Relaxed structures from a DFT study of Rh(acac)(CO)2 adsorbed on Rh(111) precovered with 7.6 CO per nm²

They can include metastable forms and reference structures, such as a clean host or a free molecule. Learned potentials proposed many of the starting structures, and made any amorphous part.

A slab (C19H7O16Rh101), relaxed in rev-vdW-DF2 with the first 50 atoms held:
143
Lattice="13.4753 0 0 -6.7377 11.67 0 0 0 25" pbc="T T F"
Rh 0 1.556 6
Rh 2.695 1.556 6
Rh 5.39 1.556 6
Rh 8.085 1.556 6
Rh 10.78 1.556 6
Rh -1.347 3.89 6
Rh 1.348 3.89 6
Rh 4.043 3.89 6
Rh 6.738 3.89 6
Rh 9.433 3.89 6
Rh -2.695 6.224 6
Rh 0 6.224 6
Rh 2.695 6.224 6
Rh 5.39 6.224 6
Rh 8.085 6.224 6
Rh -4.043 8.558 6
Rh -1.347 8.558 6
Rh 1.348 8.558 6
Rh 4.043 8.558 6
Rh 6.738 8.558 6
Rh -5.39 10.892 6
Rh -2.695 10.892 6
Rh 0 10.892 6
Rh 2.695 10.892 6
Rh 5.39 10.892 6
Rh 1.348 0.778 8.2
Rh 4.043 0.778 8.2
Rh 6.738 0.778 8.2
Rh 9.433 0.778 8.2
Rh 12.128 0.778 8.2
Rh 0 3.112 8.2
Rh 2.695 3.112 8.2
Rh 5.39 3.112 8.2
Rh 8.085 3.112 8.2
Rh 10.78 3.112 8.2
Rh -1.347 5.446 8.2
Rh 1.348 5.446 8.2
Rh 4.043 5.446 8.2
Rh 6.738 5.446 8.2
Rh 9.433 5.446 8.2
Rh -2.695 7.78 8.2
Rh 0 7.78 8.2
Rh 2.695 7.78 8.2
Rh 5.39 7.78 8.2
Rh 8.085 7.78 8.2
Rh -4.043 10.114 8.2
Rh -1.347 10.114 8.2
Rh 1.348 10.114 8.2
Rh 4.043 10.114 8.2
Rh 6.738 10.114 8.2
Rh 2.693 0.002 10.353
Rh 10.774 0.002 10.362
Rh -1.345 2.333 10.367
Rh 1.337 2.332 10.356
Rh 4.037 2.331 10.354
Rh 6.737 2.327 10.367
Rh 9.432 2.34 10.373
Rh -0.002 4.672 10.367
Rh 2.689 4.672 10.356
Rh 5.383 4.665 10.358
Rh 8.089 4.669 10.374
Rh 10.771 4.667 10.374
Rh -4.039 7.009 10.362
Rh -1.348 7.009 10.384
Rh 1.356 7.007 10.389
Rh 4.032 7.002 10.371
Rh 6.738 7.006 10.359
Rh -5.392 9.339 10.367
Rh -0.004 9.343 10.378
Rh 2.691 9.332 10.373
Rh 5.374 9.329 10.353
Rh -2.694 9.351 10.383
Rh -1.353 11.662 10.4
Rh 1.338 11.666 10.377
Rh 6.731 11.663 10.364
Rh 2.68 1.568 12.511
Rh 4.018 3.841 12.499
Rh 6.704 8.583 12.498
Rh 5.401 10.859 12.494
Rh 0 1.569 12.579
Rh 5.357 1.58 12.599
Rh 8.076 1.566 12.578
Rh -1.35 3.909 12.621
Rh 1.375 3.883 12.59
Rh 6.71 3.916 12.636
Rh -4.048 8.542 12.565
Rh -1.343 8.585 12.575
Rh 1.329 8.572 12.637
Rh 10.779 1.541 12.668
Rh 9.419 3.884 12.66
Rh -2.711 6.224 12.658
Rh -0.023 6.239 12.725
Rh 2.706 6.179 12.707
Rh 5.395 6.218 12.652
Rh 8.059 6.241 12.652
Rh 4.039 8.542 12.675
Rh -5.442 10.87 12.668
Rh -0.041 10.914 12.681
Rh 2.704 10.906 12.683
Rh -2.736 10.895 12.765
C -1.259 2.345 14.018
C 6.701 2.361 13.987
C -4.038 7.082 14.047
C -1.411 5.373 14.11
C 6.74 5.494 14.101
C 4.133 6.874 14.107
C 0.064 7.855 14.084
C 2.713 9.37 14.082
C 9.831 0.586 14.173
C 1.826 5.049 14.155
C 9.412 3.834 14.512
C 0.103 11 14.524
C -5.641 10.44 14.557
C -2.839 10.543 14.682
Rh 2.454 0.315 14.798
O -1.212 2.347 15.2
O 6.759 2.278 15.168
O -4.05 7.172 15.224
O 9.749 0.646 15.341
O 1.773 4.986 15.327
O -1.417 5.354 15.287
O 6.756 5.466 15.28
O 4.146 6.898 15.285
O -0.04 7.925 15.254
O 2.706 9.343 15.26
O 7.302 9.752 15.343
O -2.476 9.889 15.585
O 3.741 1.594 15.685
O 9.413 3.805 15.659
O 0.212 11.058 15.664
O 1.019 0.86 16.101
H 4.774 4.024 16.1
C 3.462 2.427 16.637
C 4.557 3.393 16.975
C 1.129 1.704 17.07
H 5.483 2.853 17.211
C 2.258 2.477 17.342
H 12.674 1.031 17.726
H -0.588 2.799 17.701
H 4.271 4.041 17.81
C -0.095 1.842 17.93
H 2.183 3.2 18.152
H 0.187 1.848 18.992

A slab (C19H7O16Rh101), relaxed in rev-vdW-DF2 with the first 50 atoms held:
143
Lattice="13.4753 0 0 -6.7377 11.67 0 0 0 25" pbc="T T F"
Rh 0 1.556 6
Rh 2.695 1.556 6
Rh 5.39 1.556 6
Rh 8.085 1.556 6
Rh 10.78 1.556 6
Rh -1.347 3.89 6
Rh 1.348 3.89 6
Rh 4.043 3.89 6
Rh 6.738 3.89 6
Rh 9.433 3.89 6
Rh -2.695 6.224 6
Rh 0 6.224 6
Rh 2.695 6.224 6
Rh 5.39 6.224 6
Rh 8.085 6.224 6
Rh -4.043 8.558 6
Rh -1.347 8.558 6
Rh 1.348 8.558 6
Rh 4.043 8.558 6
Rh 6.738 8.558 6
Rh -5.39 10.892 6
Rh -2.695 10.892 6
Rh 0 10.892 6
Rh 2.695 10.892 6
Rh 5.39 10.892 6
Rh 1.348 0.778 8.2
Rh 4.043 0.778 8.2
Rh 6.738 0.778 8.2
Rh 9.433 0.778 8.2
Rh 12.128 0.778 8.2
Rh 0 3.112 8.2
Rh 2.695 3.112 8.2
Rh 5.39 3.112 8.2
Rh 8.085 3.112 8.2
Rh 10.78 3.112 8.2
Rh -1.347 5.446 8.2
Rh 1.348 5.446 8.2
Rh 4.043 5.446 8.2
Rh 6.738 5.446 8.2
Rh 9.433 5.446 8.2
Rh -2.695 7.78 8.2
Rh 0 7.78 8.2
Rh 2.695 7.78 8.2
Rh 5.39 7.78 8.2
Rh 8.085 7.78 8.2
Rh -4.043 10.114 8.2
Rh -1.347 10.114 8.2
Rh 1.348 10.114 8.2
Rh 4.043 10.114 8.2
Rh 6.738 10.114 8.2
Rh 2.688 0.009 10.357
Rh 5.385 0.001 10.375
Rh 8.089 0.004 10.363
Rh 1.345 2.337 10.378
Rh 4.032 2.33 10.365
Rh 6.735 2.332 10.373
Rh 9.429 2.339 10.366
Rh 12.128 2.328 10.358
Rh -0.001 4.667 10.361
Rh 2.691 4.675 10.368
Rh 5.38 4.682 10.376
Rh 8.067 4.656 10.384
Rh 10.775 4.663 10.368
Rh -1.347 7.001 10.364
Rh 1.345 7.024 10.373
Rh 4.044 7.001 10.371
Rh 6.736 7.009 10.365
Rh 9.429 7.004 10.357
Rh -2.702 9.344 10.367
Rh -0.001 9.333 10.366
Rh 2.695 9.336 10.366
Rh 5.388 9.332 10.371
Rh -5.389 9.351 10.378
Rh 4.036 11.667 10.368
Rh 6.735 11.663 10.395
Rh 2.681 1.531 12.508
Rh 5.364 1.561 12.531
Rh -4.042 8.579 12.49
Rh 2.675 10.872 12.516
Rh -0.024 1.517 12.591
Rh -1.313 3.888 12.568
Rh 4.006 3.86 12.601
Rh 6.674 3.874 12.649
Rh 9.433 3.892 12.63
Rh 0.001 6.234 12.594
Rh 2.671 6.247 12.582
Rh 8.097 6.218 12.65
Rh -1.367 8.553 12.572
Rh 6.769 8.559 12.579
Rh -0.003 10.91 12.59
Rh 8.078 1.551 12.697
Rh 10.766 1.565 12.652
Rh 1.344 3.879 12.744
Rh -2.718 6.216 12.652
Rh 5.381 6.232 12.671
Rh 1.319 8.574 12.673
Rh 4.031 8.575 12.676
Rh -5.385 10.872 12.747
Rh -2.676 10.867 12.699
Rh 5.359 10.889 12.707
C -1.385 6.984 14.005
C 3.955 6.956 14.036
C 6.891 7.082 14.044
C 7.271 0.397 14.146
C 12.14 0.92 14.082
C 9.482 2.362 14.091
C 9.469 5.481 14.108
C -0.095 4.022 14.153
C 2.773 3.964 14.174
C 4.416 9.863 14.181
C 6.39 3.917 14.475
C 1.244 8.747 14.514
C -2.539 10.494 14.601
C -5.465 10.56 14.662
Rh 2.789 0.303 14.801
O 3.876 6.879 15.212
O -1.278 7.025 15.181
O 6.844 7.151 15.221
O 7.233 0.327 15.318
O 12.178 0.969 15.258
O 9.48 2.398 15.27
O 2.872 4.019 15.343
O -0.224 4.094 15.318
O 9.453 5.454 15.284
O 4.28 9.926 15.344
O -2.049 9.881 15.472
O 6.252 3.969 15.617
O 7.529 9.994 15.565
O 1.219 8.852 15.658
O 4.276 1.139 15.891
O 1.443 1.211 15.983
C 4.147 1.63 17.077
C 1.672 1.711 17.151
H 6.297 1.696 17.16
H 0.079 3.091 17.449
C 2.933 1.866 17.729
H -0.355 1.405 17.757
C 5.435 1.947 17.784
C 0.441 2.149 17.887
H 5.468 3.013 18.05
H 5.478 1.367 18.718
H 2.98 2.279 18.735
H 0.652 2.307 18.95

A slab (C19H7O16Rh101), relaxed in rev-vdW-DF2 with the first 50 atoms held:
143
Lattice="13.4753 0 0 -6.7377 11.67 0 0 0 25" pbc="T T F"
Rh 0 1.556 6
Rh 2.695 1.556 6
Rh 5.39 1.556 6
Rh 8.085 1.556 6
Rh 10.78 1.556 6
Rh -1.347 3.89 6
Rh 1.348 3.89 6
Rh 4.043 3.89 6
Rh 6.738 3.89 6
Rh 9.433 3.89 6
Rh -2.695 6.224 6
Rh 0 6.224 6
Rh 2.695 6.224 6
Rh 5.39 6.224 6
Rh 8.085 6.224 6
Rh -4.043 8.558 6
Rh -1.347 8.558 6
Rh 1.348 8.558 6
Rh 4.043 8.558 6
Rh 6.738 8.558 6
Rh -5.39 10.892 6
Rh -2.695 10.892 6
Rh 0 10.892 6
Rh 2.695 10.892 6
Rh 5.39 10.892 6
Rh 1.348 0.778 8.2
Rh 4.043 0.778 8.2
Rh 6.738 0.778 8.2
Rh 9.433 0.778 8.2
Rh 12.128 0.778 8.2
Rh 0 3.112 8.2
Rh 2.695 3.112 8.2
Rh 5.39 3.112 8.2
Rh 8.085 3.112 8.2
Rh 10.78 3.112 8.2
Rh -1.347 5.446 8.2
Rh 1.348 5.446 8.2
Rh 4.043 5.446 8.2
Rh 6.738 5.446 8.2
Rh 9.433 5.446 8.2
Rh -2.695 7.78 8.2
Rh 0 7.78 8.2
Rh 2.695 7.78 8.2
Rh 5.39 7.78 8.2
Rh 8.085 7.78 8.2
Rh -4.043 10.114 8.2
Rh -1.347 10.114 8.2
Rh 1.348 10.114 8.2
Rh 4.043 10.114 8.2
Rh 6.738 10.114 8.2
Rh 1.353 7.003 10.347
Rh 5.387 9.332 10.347
Rh 2.709 0 10.353
Rh 5.382 0.004 10.375
Rh 10.766 0.002 10.377
Rh -1.343 2.333 10.377
Rh 1.324 2.325 10.413
Rh 4.036 2.336 10.354
Rh 6.735 2.343 10.363
Rh 9.441 2.337 10.378
Rh -2.695 4.668 10.38
Rh -0.001 4.665 10.375
Rh 2.683 4.667 10.375
Rh 5.385 4.667 10.363
Rh 8.097 4.666 10.371
Rh -1.35 7.015 10.378
Rh 4.049 7.013 10.389
Rh 6.744 6.99 10.364
Rh 9.427 7.009 10.365
Rh -2.702 9.333 10.398
Rh -0.01 9.329 10.355
Rh 2.706 9.323 10.37
Rh 8.082 9.332 10.357
Rh 1.334 11.657 10.36
Rh 6.733 11.666 10.374
Rh 10.767 1.563 12.542
Rh 0.012 10.889 12.5
Rh 5.363 10.88 12.482
Rh 8.103 1.529 12.586
Rh 2.691 1.553 12.562
Rh -1.356 3.9 12.6
Rh 4.03 3.913 12.624
Rh 6.758 3.879 12.568
Rh -2.695 6.222 12.622
Rh 0.007 6.225 12.617
Rh 2.723 6.241 12.622
Rh 1.349 8.561 12.551
Rh 6.701 8.564 12.564
Rh -5.385 10.898 12.552
Rh 2.635 10.889 12.633
Rh 5.387 1.565 12.67
Rh 9.444 3.85 12.691
Rh 1.317 3.859 12.685
Rh 5.4 6.217 12.704
Rh 8.078 6.209 12.666
Rh -4.053 8.552 12.655
Rh -1.334 8.608 12.688
Rh 4.069 8.643 12.674
Rh -2.687 10.909 12.681
Rh -0.003 1.515 12.813
C 6.812 2.311 13.982
C 3.957 2.405 14.018
C -1.322 5.544 14.04
C 1.407 7.042 13.992
C 7.955 9.417 13.964
C 3.986 5.461 14.094
C -3.919 7.006 14.072
C 6.78 6.034 14.189
C 1.294 3.931 14.527
C 9.377 3.89 14.531
C -1.192 8.635 14.524
O 5.176 10.584 14.506
C -2.788 11.05 14.521
C 4.165 9.645 14.643
C 0.398 1.043 14.653
C 2.789 10.214 14.673
H 2.048 9.422 14.843
Rh 11.814 0.921 14.966
O 7.89 9.439 15.147
O 3.882 2.357 15.197
O 6.853 2.39 15.166
O -1.318 5.519 15.221
O 1.404 7.145 15.177
O 3.952 5.419 15.272
O -3.907 7.029 15.251
O 6.8 5.964 15.358
H 0.339 11.138 15.446
O 1.189 0.869 15.503
H 5.501 8.188 15.544
C 2.472 11.33 15.563
O 9.31 3.941 15.678
O 1.289 3.984 15.675
O -1.101 8.643 15.672
C 4.507 8.621 15.702
O -2.836 11.116 15.668
H 3.757 7.825 15.757
O 10.018 0.559 15.929
C 11.913 2.508 15.911
C 1.117 11.335 16.201
H 7.656 0.616 16.702
O -1.475 3.291 16.744
H 4.524 9.146 16.677
H 1.072 10.507 16.929

A slab (C19H7O16Rh101), relaxed in rev-vdW-DF2 with the first 50 atoms held:
143
Lattice="13.4753 0 0 -6.7377 11.67 0 0 0 25" pbc="T T F"
Rh 0 1.556 6
Rh 2.695 1.556 6
Rh 5.39 1.556 6
Rh 8.085 1.556 6
Rh 10.78 1.556 6
Rh -1.347 3.89 6
Rh 1.348 3.89 6
Rh 4.043 3.89 6
Rh 6.738 3.89 6
Rh 9.433 3.89 6
Rh -2.695 6.224 6
Rh 0 6.224 6
Rh 2.695 6.224 6
Rh 5.39 6.224 6
Rh 8.085 6.224 6
Rh -4.043 8.558 6
Rh -1.347 8.558 6
Rh 1.348 8.558 6
Rh 4.043 8.558 6
Rh 6.738 8.558 6
Rh -5.39 10.892 6
Rh -2.695 10.892 6
Rh 0 10.892 6
Rh 2.695 10.892 6
Rh 5.39 10.892 6
Rh 1.348 0.778 8.2
Rh 4.043 0.778 8.2
Rh 6.738 0.778 8.2
Rh 9.433 0.778 8.2
Rh 12.128 0.778 8.2
Rh 0 3.112 8.2
Rh 2.695 3.112 8.2
Rh 5.39 3.112 8.2
Rh 8.085 3.112 8.2
Rh 10.78 3.112 8.2
Rh -1.347 5.446 8.2
Rh 1.348 5.446 8.2
Rh 4.043 5.446 8.2
Rh 6.738 5.446 8.2
Rh 9.433 5.446 8.2
Rh -2.695 7.78 8.2
Rh 0 7.78 8.2
Rh 2.695 7.78 8.2
Rh 5.39 7.78 8.2
Rh 8.085 7.78 8.2
Rh -4.043 10.114 8.2
Rh -1.347 10.114 8.2
Rh 1.348 10.114 8.2
Rh 4.043 10.114 8.2
Rh 6.738 10.114 8.2
Rh 2.699 0.006 10.348
Rh -4.04 6.997 10.347
Rh 8.082 0 10.409
Rh 10.777 0.004 10.407
Rh 1.35 2.337 10.359
Rh 4.046 2.34 10.365
Rh 6.745 2.33 10.361
Rh 9.427 2.328 10.381
Rh 12.12 2.332 10.368
Rh -2.7 4.688 10.392
Rh 0.001 4.667 10.354
Rh 2.702 4.667 10.363
Rh 5.383 4.669 10.377
Rh 8.087 4.659 10.356
Rh -1.343 7.004 10.365
Rh 1.351 7.008 10.36
Rh 4.048 6.997 10.378
Rh 6.721 6.994 10.365
Rh -2.682 9.336 10.359
Rh -0.007 9.345 10.406
Rh 2.695 9.347 10.371
Rh 5.388 9.343 10.363
Rh 8.078 9.333 10.356
Rh -1.344 11.669 10.365
Rh 6.73 11.665 10.365
Rh 2.708 1.515 12.5
Rh -0.017 6.224 12.497
Rh -4.071 8.577 12.489
Rh -2.726 10.899 12.53
Rh 0.022 1.572 12.641
Rh 5.359 1.571 12.616
Rh -1.325 3.895 12.579
Rh 6.743 3.897 12.574
Rh 9.455 3.894 12.576
Rh 2.681 6.211 12.646
Rh 8.095 6.255 12.568
Rh 1.365 8.528 12.578
Rh 6.776 8.539 12.571
Rh 4.041 8.55 12.629
Rh -5.348 10.892 12.584
Rh 8.069 1.563 12.684
Rh 10.778 1.574 12.677
Rh 1.346 3.893 12.651
Rh 4.033 3.872 12.7
Rh -2.68 6.21 12.724
Rh 5.418 6.216 12.662
Rh -1.325 8.543 12.712
Rh -0.04 10.893 12.674
Rh 2.689 10.894 12.683
Rh 5.408 10.885 12.679
C 8.103 4.714 13.934
C 0.154 0.071 14.022
C 5.425 9.212 14.009
C 0.111 3.137 14.083
C 2.603 4.689 14.101
C 2.671 7.711 14.068
C 4.823 2.713 14.165
C 7.93 1.792 14.51
C 10.873 1.798 14.511
C 5.392 6.087 14.502
C 2.7 10.781 14.525
C -0.409 11.087 14.476
C -0.993 8.247 14.606
C -2.558 5.965 14.669
Rh -3.007 7.978 14.745
O 8.1 4.729 15.122
O 0.179 0.032 15.206
O 2.642 7.768 15.244
O 5.509 9.158 15.191
O 4.87 2.676 15.339
O 0.022 3.175 15.257
O 2.597 4.701 15.28
O -3.141 9.889 15.39
O -2.333 5.209 15.533
O -0.237 8.172 15.502
H 2.881 0.693 15.576
O 5.354 5.999 15.648
O -0.587 11.202 15.609
O 7.854 1.919 15.652
O 10.928 1.9 15.656
O 2.711 10.729 15.675
O 8.962 7.441 15.974
C -3.959 10.351 16.282
C 2.924 0.152 16.535
C 8.359 8.214 16.813
H 3.916 0.352 16.968
C -4.887 9.586 16.985
H 2.14 0.533 17.197
H 6.319 7.868 17.328
H 7.382 6.447 17.541
C 7.316 7.534 17.653
H -5.509 10.103 17.715
H 7.436 7.817 18.708

A slab (C19H7O16Rh101, net moment 0.3 μB), relaxed in rev-vdW-DF2 with the first 50 atoms held:
143
Lattice="13.4753 0 0 -6.7377 11.67 0 0 0 25" pbc="T T F"
Rh 0 1.556 6
Rh 2.695 1.556 6
Rh 5.39 1.556 6
Rh 8.085 1.556 6
Rh 10.78 1.556 6
Rh -1.347 3.89 6
Rh 1.348 3.89 6
Rh 4.043 3.89 6
Rh 6.738 3.89 6
Rh 9.433 3.89 6
Rh -2.695 6.224 6
Rh 0 6.224 6
Rh 2.695 6.224 6
Rh 5.39 6.224 6
Rh 8.085 6.224 6
Rh -4.043 8.558 6
Rh -1.347 8.558 6
Rh 1.348 8.558 6
Rh 4.043 8.558 6
Rh 6.738 8.558 6
Rh -5.39 10.892 6
Rh -2.695 10.892 6
Rh 0 10.892 6
Rh 2.695 10.892 6
Rh 5.39 10.892 6
Rh 1.348 0.778 8.2
Rh 4.043 0.778 8.2
Rh 6.738 0.778 8.2
Rh 9.433 0.778 8.2
Rh 12.128 0.778 8.2
Rh 0 3.112 8.2
Rh 2.695 3.112 8.2
Rh 5.39 3.112 8.2
Rh 8.085 3.112 8.2
Rh 10.78 3.112 8.2
Rh -1.347 5.446 8.2
Rh 1.348 5.446 8.2
Rh 4.043 5.446 8.2
Rh 6.738 5.446 8.2
Rh 9.433 5.446 8.2
Rh -2.695 7.78 8.2
Rh 0 7.78 8.2
Rh 2.695 7.78 8.2
Rh 5.39 7.78 8.2
Rh 8.085 7.78 8.2
Rh -4.043 10.114 8.2
Rh -1.347 10.114 8.2
Rh 1.348 10.114 8.2
Rh 4.043 10.114 8.2
Rh 6.738 10.114 8.2
Rh 5.387 4.669 10.343
Rh 1.343 7.003 10.349
Rh 2.698 0.004 10.361
Rh 10.777 0.009 10.371
Rh 1.34 2.333 10.359
Rh 4.039 2.333 10.361
Rh 6.74 2.337 10.363
Rh 9.42 2.334 10.362
Rh 12.114 2.329 10.387
Rh -0.01 4.661 10.363
Rh 2.693 4.669 10.359
Rh 8.086 4.669 10.372
Rh 10.772 4.675 10.358
Rh -4.043 7.021 10.399
Rh -1.348 7.005 10.367
Rh 4.039 6.998 10.354
Rh 6.736 7.004 10.36
Rh -2.699 9.332 10.363
Rh -0.003 9.333 10.369
Rh 2.697 9.34 10.361
Rh 5.393 9.342 10.355
Rh 8.083 9.334 10.363
Rh -6.738 11.668 10.363
Rh -1.346 11.664 10.377
Rh 1.329 11.663 10.382
Rh 2.718 1.549 12.573
Rh 0.008 1.567 12.649
Rh 8.077 1.558 12.583
Rh -1.336 3.871 12.582
Rh 1.336 3.887 12.643
Rh 4.045 3.921 12.579
Rh 6.701 3.883 12.585
Rh 9.449 3.915 12.58
Rh 2.677 6.226 12.578
Rh 5.388 6.219 12.582
Rh -0.003 6.252 12.589
Rh 1.362 8.541 12.582
Rh -1.353 8.572 12.584
Rh 4.061 8.551 12.584
Rh 6.718 8.557 12.577
Rh -5.407 10.894 12.593
Rh -2.697 10.903 12.59
Rh 2.701 10.904 12.591
Rh 5.391 10.896 12.581
Rh 5.378 1.563 12.655
Rh 10.729 1.559 12.681
Rh -2.702 6.219 12.661
Rh 8.084 6.214 12.668
Rh -4.049 8.62 12.674
Rh 0.003 10.861 12.693
C 3.982 0.84 14.03
C 6.742 2.382 14.004
C 2.715 4.674 13.982
C -1.299 6.991 14.005
C 6.681 7.003 14
C 2.754 9.292 13.956
C -6.715 11.637 14.007
C 0.006 3.154 14.057
C 9.423 5.398 14.075
C 10.455 1.566 14.513
C -4.054 8.931 14.502
C -0.106 10.69 14.53
O 2.746 9.317 15.144
O 3.901 0.775 15.209
O 6.848 2.406 15.185
O -0.112 3.209 15.232
O 2.804 4.7 15.165
O -1.226 7.078 15.185
O 6.594 7.085 15.18
O 6.742 11.561 15.19
O 9.42 5.295 15.252
O -4.056 9.092 15.641
O 10.31 1.572 15.654
O -0.172 10.591 15.674
H 6.483 4.343 16.871
H 1.025 7.281 16.866
C 6.107 4.906 17.738
H 6.446 5.945 17.671
H 4.33 6.909 17.673
H 2.357 8.146 17.692
C 4.611 4.797 17.793
C 2.413 5.981 17.83
C 3.816 5.954 17.769
C 1.679 7.289 17.753
Rh 2.232 3.014 17.933
O 4.168 3.591 17.855
O 1.652 4.952 17.939
C 2.752 1.227 18.023
O 3.07 0.129 18.123
C 0.454 2.474 18.076
O -0.641 2.151 18.188
H 6.538 4.432 18.633
H 1.021 7.394 18.629

A slab (C19H7O16Rh101, net moment 0.2 μB), relaxed in rev-vdW-DF2 with the first 50 atoms held:
143
Lattice="13.4753 0 0 -6.7377 11.67 0 0 0 27.5" pbc="T T F"
Rh 0 1.556 6
Rh 2.695 1.556 6
Rh 5.39 1.556 6
Rh 8.085 1.556 6
Rh 10.78 1.556 6
Rh -1.347 3.89 6
Rh 1.348 3.89 6
Rh 4.043 3.89 6
Rh 6.738 3.89 6
Rh 9.433 3.89 6
Rh -2.695 6.224 6
Rh 0 6.224 6
Rh 2.695 6.224 6
Rh 5.39 6.224 6
Rh 8.085 6.224 6
Rh -4.043 8.558 6
Rh -1.347 8.558 6
Rh 1.348 8.558 6
Rh 4.043 8.558 6
Rh 6.738 8.558 6
Rh -5.39 10.892 6
Rh -2.695 10.892 6
Rh 0 10.892 6
Rh 2.695 10.892 6
Rh 5.39 10.892 6
Rh 1.348 0.778 8.2
Rh 4.043 0.778 8.2
Rh 6.738 0.778 8.2
Rh 9.433 0.778 8.2
Rh 12.128 0.778 8.2
Rh 0 3.112 8.2
Rh 2.695 3.112 8.2
Rh 5.39 3.112 8.2
Rh 8.085 3.112 8.2
Rh 10.78 3.112 8.2
Rh -1.347 5.446 8.2
Rh 1.348 5.446 8.2
Rh 4.043 5.446 8.2
Rh 6.738 5.446 8.2
Rh 9.433 5.446 8.2
Rh -2.695 7.78 8.2
Rh 0 7.78 8.2
Rh 2.695 7.78 8.2
Rh 5.39 7.78 8.2
Rh 8.085 7.78 8.2
Rh -4.043 10.114 8.2
Rh -1.347 10.114 8.2
Rh 1.348 10.114 8.2
Rh 4.043 10.114 8.2
Rh 6.738 10.114 8.2
Rh 6.723 6.995 10.34
Rh -2.696 9.329 10.344
Rh 8.08 9.34 10.344
Rh 0 0.007 10.362
Rh 2.7 0.007 10.366
Rh 10.776 0.001 10.369
Rh 1.34 2.341 10.369
Rh 4.041 2.335 10.366
Rh 6.742 2.332 10.362
Rh 9.43 2.327 10.362
Rh 12.12 2.331 10.377
Rh -2.688 4.665 10.366
Rh -0.001 4.67 10.382
Rh 2.679 4.665 10.366
Rh 5.378 4.667 10.35
Rh 8.093 4.659 10.367
Rh -4.04 7.001 10.362
Rh -1.342 7.006 10.365
Rh 1.346 7.001 10.367
Rh 4.034 7.013 10.362
Rh 0.005 9.321 10.38
Rh 2.695 9.341 10.364
Rh 5.384 9.344 10.366
Rh -1.342 11.665 10.374
Rh 1.325 11.659 10.38
Rh 5.401 6.206 12.508
Rh -4.075 8.614 12.513
Rh 0.008 1.532 12.614
Rh 2.726 1.539 12.6
Rh 8.082 1.569 12.58
Rh -1.318 3.862 12.587
Rh 4.023 3.931 12.596
Rh 6.704 3.909 12.586
Rh 9.455 3.905 12.583
Rh 2.718 6.229 12.579
Rh 8.068 6.231 12.595
Rh 6.784 8.526 12.569
Rh -1.392 8.579 12.579
Rh -5.376 10.878 12.614
Rh -2.697 10.875 12.596
Rh 2.686 10.925 12.571
Rh 5.402 10.893 12.595
Rh 5.389 1.558 12.655
Rh 10.759 1.551 12.668
Rh 1.355 3.869 12.747
Rh -2.721 6.231 12.65
Rh -0.018 6.255 12.685
Rh 1.378 8.56 12.686
Rh 4.075 8.556 12.693
Rh -0.005 10.861 12.682
C 4.023 0.772 14.033
C 6.741 2.393 14.003
C 9.38 5.41 14.028
C 1.419 6.892 14.039
C -1.492 7.057 14.044
C 5.539 9.292 13.989
C 2.693 9.462 14.03
C 0.706 0.392 14.101
C -0.081 3.644 14.163
C 2.807 3.855 14.181
C 10.613 1.498 14.513
C -0.159 10.646 14.516
O 3.946 0.704 15.212
O 6.85 2.421 15.181
O 9.287 5.368 15.205
O 1.507 6.829 15.215
O -1.469 7.179 15.219
O 5.629 9.354 15.169
O 2.695 9.591 15.207
O 0.71 0.407 15.278
O -0.201 3.593 15.329
O 2.902 3.842 15.348
O 10.541 1.458 15.661
O -0.257 10.527 15.655
H -3.931 8.126 15.949
H -3.73 9.854 16.393
C -3.848 8.837 16.787
H -5.759 10.655 17.154
H -2.948 8.546 17.349
C 8.405 8.703 17.65
H 4.434 10.529 17.6
H 12.488 0.058 17.743
C 7.482 9.754 17.716
C 5.283 10.859 18.221
O 8.295 7.57 18.252
C 6.241 9.714 18.369
O 5.807 8.736 19.084
H 4.878 11.141 19.203
Rh 6.775 7 19.457
C 7.637 5.382 19.769
O 8.186 4.391 19.954
C 5.368 6.454 20.543
O 4.491 6.13 21.209
